Calculated properties

## Er2Te5O13 (P-1)
r2SCAN+rVV10 results
CBM effective mass: 1.30 mₑ